Calculated properties

Calculations on O_i in monoclinic ZrO2 (charge -1, spin 1/2, about C1 symmetry, nucleus: Zr with 7 O at 2.06 to 2.29 Å, 3.19 Å from the atom with the most spin) with HSE06 (remark: this charge is never the stable one; the isotropic part lacks core polarization) yield an axial ⁹¹Zr hyperfine coupling b (A∥ = a + 2b) of 0.23 MHz.